compound  space group  case  method  result
ordered W0.75Mo0.25S1.75Se0.25  Pm  P substituting for S (site 6 of 7), 1/28 substitution  rVV10  substitution energy 1.78 eV
PtNi5Al6  Cmmm  (010) surface, 12.3 Å thick film  HSE  density of states within about 0.2 eV of the Fermi level 0.321 states/eV per atom
Rb2B2Se7  P-1  C substituting for B, 1/8 substitution  HSE  lattice constant a 7.433 Å; lattice constant b 9.042 Å; lattice constant c 11.51 Å; mean distance from the doped site to its 4 nearest neighbours 1.963 Å; change in volume per atom 0.900 %
VMo2  C2/m  (001) surface, 17.4 Å thick film  r2SCAN+rVV10  calculated band gap 0.00 eV